Computed values

With DFT (PBE), we obtain for Sr2TiHfO6 in Amm2 a longest distance from Sr to its first shell of neighbours of 3.153 Å.